First-principles data

[r²SCAN + Landauer transport] Ru substituting for Al at the Σ3 (111)[1-10] symmetric tilt grain boundary in CsCl-type NiAl, 1.76 solute atoms per nm² (remark: this method missed its lab check on pure metals' clean boundaries; may not be converged): change in specific resistance relative to the clean grain boundary = 0.317 fΩ m², ASR (area-specific resistance) = 1.02 fΩ m², average electron reflection coefficient = 52.3 %, area-normalized Landauer conductance = 0.5146 ×10¹⁵ S/m²
[PBEsol + Landauer transport] F at the Σ3 (112)[1-10] symmetric tilt grain boundary in fcc Ir, substituting for Ir, 5.52 solute atoms per nm² (remark: the same calculation in r2SCAN missed its lab check on pure metals' clean boundaries; may not be converged): change in specific resistance relative to the clean grain boundary = 0.203 fΩ m², ASR (area-specific resistance) = 0.766 fΩ m², average electron reflection coefficient = 60.7 %, area-normalized Landauer conductance = 0.7924 ×10¹⁵ S/m²
[LAK + Landauer transport] Zn impurity at the bcc W Σ5 (310)[001] symmetric tilt GB, solute in place of W, solute density per area 6.3 nm⁻² (remark: the same calculation in r2SCAN missed its lab check on pure metals' clean boundaries; the solute changed the boundary's structure; may not be converged): change in specific resistance relative to the clean grain boundary = 0.75 fΩ m², ASR (area-specific resistance) = 2.03 fΩ m², average electron reflection coefficient = 60.9 %, area-normalized Landauer conductance = 0.2993 ×10¹⁵ S/m²
[PBEsol + Landauer transport] Ni solute at a symmetric Σ11 (113)/[11̄0] tilt boundary in BCC Mo, solute in place of Mo, solute density per area 1.01 nm⁻² (remark: the same calculation in r2SCAN missed its lab check on pure metals' clean boundaries; may not be converged): change in specific resistance relative to the clean grain boundary = 0.040 fΩ m², ASR (area-specific resistance) = 0.856 fΩ m², average electron reflection coefficient = 51.9 %, area-normalized Landauer conductance = 0.6061 ×10¹⁵ S/m²